## Mg₂GaCr₃S₈ [No. 166]
r²SCAN results
electron density-of-states effective mass: 0.44 m₀
electron effective density of states (Nc) at 300 K: 7.3e+18 cm⁻³
gap to the next-higher conduction band in the same spin channel: 0.57 eV
effective mass of holes: 7.7 m₀
m*_DOS,h: 15 m₀
effective density of states in the valence band at 300 K: 1.5e+21 cm⁻³

## La₃Pt₂ [No. 166]
r2SCAN+rVV10 results
interband imaginary permittivity ε″ at 3 eV: 3.3
interband imaginary permittivity ε″ at 5 eV: 5.9

## InBi [F-43m]
r2SCAN+rVV10 results
unscreened plasma frequency: 0.31 eV
rms band velocity at the Fermi level: 3.19 ×10⁵ m/s

## BaIrN [P42/mmc]
r²SCAN results
N(EF): 0.33 per eV per atom

## Ba3Ca3Ag4 [Amm2]
r²SCAN results
hyperbolic window width: 0.00 eV
average interband dielectric loss factor ε″ over the 800–2500 nm band: 35

## K4PdPtAs2 [C2/m]
r2SCAN+rVV10 results
net spin moment: 0.13 μB per atom

## Sc₂ZrRu₅B₂ [No. 127]
r²SCAN results
mean Bader charge on scandium atoms: 1.60 e
mean Bader charge on zirconium atoms: 1.39 e
mean Bader charge on ruthenium atoms: -0.80 e
mean Bader charge on boron atoms: -0.29 e

## Y₃Rh₇Zn₂ [No. 166]
r²SCAN results
ΔHf: -0.68 eV atom⁻¹